Calculated properties

At the ωB97M-V//r²SCAN+rVV10 level, the reaction Sr(C2H5)2* → Sr vacancy + Sr(C2H5)2(g) at a top Sr atom (originally bonded to 7 F) on SrF$_2$(111) facet (1.29 nm² supercell) (remark: not checked against measurements) shows an energy to desorb the etch product of 6.15 eV.

According to rev-vdW-DF2//r²SCAN+rVV10, the reaction Hf(OCH3)* + 3 F* → HfF3(OCH3)(g) at the added Hf atom (originally bonded to 6 F) on HfF$_4$ (100) with one HfF$_4$ unit added (1.52 nm² supercell) (remark: not checked against measurements) has an energy to desorb the etch product of 1.55 eV.

According to HSE06-D3(BJ)//r²SCAN+rVV10, the reaction Zn(dmae)2* → Zn vacancy + Zn(dmae)2(g) (dmae = 2-dimethylaminoethoxide) at a top Zn atom (originally bonded to 5 F) on ZnF$_2$(110) facet (1.65 nm² supercell) (remark: not checked against measurements; a state may be metastable) has an energy to desorb the etch product of 4.85 eV.

According to ωB97M-V//r²SCAN+rVV10, the reaction In(CF3COO)3* → In vacancy + In(CF3COO)3(g) at a top In atom (originally bonded to 6 F) on InF3(01-12) (1.17 nm² cell) (remark: not checked against measurements; a state may be metastable) has an energy to desorb the etch product of 4.10 eV.